hexagonal Y3Sc3RhPbSi (space group P-6, no. 174), -2.4% biaxial strain in the (0001) plane by r2SCAN → lattice constant a 7.514 Å, lattice constant c 4.332 Å, density 5.799 g/cm³, mean distance to the nearest neighbour 2.921 Å, shortest distance from Sc to its first shell of neighbours 2.798 Å, longest distance from Sc to its first shell of neighbours 3.550 Å
rhombohedral MgCd6S7 (space group R3m, no. 160), +0.75% biaxial strain in the (0001) plane by HSE06 → lattice constant a 4.178 Å, lattice constant c 70.36 Å, density 4.325 g/cm³, mean distance to the nearest neighbour 2.533 Å, shortest distance from Cd to its first shell of neighbours 2.550 Å, longest distance from Cd to its first shell of neighbours 2.559 Å
hexagonal Al4SiC4, -2% biaxial strain in the (0001) plane by HSE06 → lattice constant a 3.204 Å, lattice constant c 21.79 Å, density 3.156 g/cm³, mean distance to the nearest neighbour 1.920 Å, shortest distance from Al to its first shell of neighbours 1.881 Å, longest distance from Al to its first shell of neighbours 2.111 Å; vs measured: unstrained Al4SiC4 (hexagonal, P63mc): density 3.03 g/cm³; unstrained Al4SiC4 (8H, P63mc): a = 3.277, c = 21.676 Å (X-ray diffraction)
monoclinic K2SnSeTe (space group P2_1/m, no. 11), +2.25% uniaxial strain along [010] by HSE06 → lattice constant a 9.245 Å, lattice constant b 4.585 Å, lattice constant c 9.783 Å, density 3.317 g/cm³, mean distance to the nearest neighbour 2.952 Å, shortest distance from Se to its first shell of neighbours 2.578 Å